{"compound": "Ag3H2F", "space_group": "#139", "method": "r2SCAN", "lowest zone-center optical phonon frequency (negative if imaginary) [cm-1]": -279.3}
{"compound": "WIn6O12", "space_group": "#148", "method": "r2SCAN", "lowest zone-center optical phonon frequency (negative if imaginary) [cm-1]": 92.99, "average high-frequency dielectric constant": 4.821, "long-wavelength index of refraction (isotropic average)": 2.196, "birefringence Δn (ne − no)": -0.063}
{"compound": "PtLu2O2", "space_group": "#139", "method": "SevenNet-l3i5 (machine-learned potential)", "lowest zone-center optical phonon frequency (negative if imaginary) [cm-1]": 40.81}
{"compound": "Zn2AuBa", "space_group": "#166", "method": "MACE-MPA-0 (machine-learned potential)", "lowest zone-center optical phonon frequency (negative if imaginary) [cm-1]": 10.04}
{"compound": "ScCsS2", "space_group": "#194", "system": "uniaxial [1-100] strain of -4.5%, laterally clamped", "method": "rVV10", "lowest zone-center optical phonon frequency (negative if imaginary) [cm-1]": 50.93}
{"compound": "IrNiCu4", "space_group": "P4/mmm", "method": "SevenNet-l3i5 (machine-learned potential)", "lowest zone-center optical phonon frequency (negative if imaginary) [cm-1]": 62.62}
{"compound": "RbAgAsCl6", "space_group": "C2", "method": "r2SCAN", "lowest zone-center optical phonon frequency (negative if imaginary) [cm-1]": 23.77}
{"compound": "Sn5C3Ge2", "space_group": "#119", "method": "PBEsol", "lowest zone-center optical phonon frequency (negative if imaginary) [cm-1]": 33.34}
{"compound": "GaAs", "system": "[001], [110] shear strain component = +6.75%", "method": "AM05", "lowest zone-center optical phonon frequency (negative if imaginary) [cm-1]": 255.3}
{"compound": "CuIr3", "space_group": "#123", "method": "SevenNet-0 (machine-learned potential)", "lowest zone-center optical phonon frequency (negative if imaginary) [cm-1]": 56.15}
{"compound": "ordered Hf0.5Zr0.5Au", "space_group": "#99", "method": "HSE06", "lowest zone-center optical phonon frequency (negative if imaginary) [cm-1]": 95.63}
{"compound": "ordered Cd0.25Zn0.75Se0.75Te0.25", "space_group": "#8", "system": "uniaxial [001] strain of +3%, laterally clamped", "method": "MACE-MPA-0 (machine-learned potential)", "lowest zone-center optical phonon frequency (negative if imaginary) [cm-1]": 33.34}
{"compound": "InSiS3", "space_group": "#162", "method": "HSE06+D3", "lowest zone-center optical phonon frequency (negative if imaginary) [cm-1]": 55.62}
{"compound": "AlAgNiZr", "space_group": "#164", "method": "PET-OMat-S (machine-learned potential)", "lowest zone-center optical phonon frequency (negative if imaginary) [cm-1]": 87.10}
{"compound": "NiCuAl2", "space_group": "P4/mmm", "system": "on the lattice of NiPtAl2", "method": "PBEsol", "lowest zone-center optical phonon frequency (negative if imaginary) [cm-1]": 113.7}
{"compound": "ordered InP0.5Sb0.5", "space_group": "#156", "method": "PBEsol", "lowest zone-center optical phonon frequency (negative if imaginary) [cm-1]": 26.52}
{"compound": "Co2GeS4", "space_group": "#121", "system": "at the lattice parameters of Mn2GeS4", "method": "PBEsol", "lowest zone-center optical phonon frequency (negative if imaginary) [cm-1]": 128.5}
{"compound": "SnCu2Te3", "space_group": "#44", "system": "(001)-plane biaxial strain: +1.6%, cell clamped out of plane", "method": "r2SCAN", "lowest zone-center optical phonon frequency (negative if imaginary) [cm-1]": 49.28}
{"compound": "YCsSe2", "space_group": "#160", "system": "at the lattice parameters of CsScSe2", "method": "PBEsol", "lowest zone-center optical phonon frequency (negative if imaginary) [cm-1]": 70.43}
{"compound": "Co4IrMn", "space_group": "#216", "method": "PBEsol", "lowest zone-center optical phonon frequency (negative if imaginary) [cm-1]": 115.2}
{"compound": "MoRb2O2S2", "space_group": "#15", "method": "r2SCAN", "lowest zone-center optical phonon frequency (negative if imaginary) [cm-1]": 32.68}
{"compound": "YK2O6Br", "space_group": "#225", "method": "MACE-MPA-0 (machine-learned potential)", "lowest zone-center optical phonon frequency (negative if imaginary) [cm-1]": 114.0}
{"compound": "Y2Rh6BC", "space_group": "Fm-3m", "method": "PBEsol", "lowest zone-center optical phonon frequency (negative if imaginary) [cm-1]": 102.8}
{"compound": "Ca4AsTe2Cl", "space_group": "I4/mmm", "system": "on the lattice of Ca4SbTe2Cl", "method": "r2SCAN", "lowest zone-center optical phonon frequency (negative if imaginary) [cm-1]": 19.57, "average high-frequency dielectric constant": 5.464, "long-wavelength index of refraction (isotropic average)": 2.337}
{"compound": "Pd2CuSn4", "space_group": "R-3m", "system": "+1.6% biaxial strain in the (10-10) plane, other dimensions held", "method": "PBEsol", "lowest zone-center optical phonon frequency (negative if imaginary) [cm-1]": 49.18}
{"compound": "LaAgTe", "space_group": "P4/nmm", "method": "HISS", "lowest zone-center optical phonon frequency (negative if imaginary) [cm-1]": 40.42}
{"compound": "CuRb2Cs3Sb2", "space_group": "#166", "system": "[0001], [11-20] shear strain component = +4.5%", "method": "PBEsol", "lowest zone-center optical phonon frequency (negative if imaginary) [cm-1]": 31.70, "average high-frequency dielectric constant": 7.230, "long-wavelength index of refraction (isotropic average)": 2.689}
{"compound": "ordered Mg0.25Hg0.75S0.5Te0.5", "space_group": "#160", "method": "MACE-MPA-0 (machine-learned potential)", "lowest zone-center optical phonon frequency (negative if imaginary) [cm-1]": 20.73}
{"compound": "gray antimony (Sb)", "system": "+3% (10-10) biaxial strain", "method": "PET-OMAD-S (machine-learned potential)", "lowest zone-center optical phonon frequency (negative if imaginary) [cm-1]": 88.89}
{"compound": "InCu4Mg", "space_group": "#216", "method": "HSE06", "lowest zone-center optical phonon frequency (negative if imaginary) [cm-1]": 83.84}
{"compound": "ThCs2Rb2O4", "space_group": "#12", "method": "r2SCAN", "lowest zone-center optical phonon frequency (negative if imaginary) [cm-1]": 49.82, "average high-frequency dielectric constant": 3.421, "long-wavelength index of refraction (isotropic average)": 1.850}
{"compound": "GaIr2Mg", "space_group": "#123", "system": "+0.75% (100) biaxial strain", "method": "PET-OMAD-S (machine-learned potential)", "lowest zone-center optical phonon frequency (negative if imaginary) [cm-1]": 81.82}